We ran DFT (r2SCAN) on Ag₂GeS₃ (space group Cc) (-0.5% biaxial strain parallel to (010)) and found that its energy relative to the unstrained cell is 0.262 meV/atom and its mean in-plane stress, positive in tension is -0.378 GPa.
We ran PET-MAD-S 1.6 (machine-learned potential) on V₄ZnCuC₂ (space group P-6m2) and found that its volume is 11.5 Å³/atom.
When ordered PbS₀.₂₅Se₀.₇₅ (space group P4/mmm) is calculated with DFT (r2SCAN) (remark: without LO-TO splitting), the highest zone-center phonon frequency is 175 cm-1.
When Fe5Ga (space group C2/m) is calculated with DFT (r2SCAN), the volume is 12.0 Å³/atom.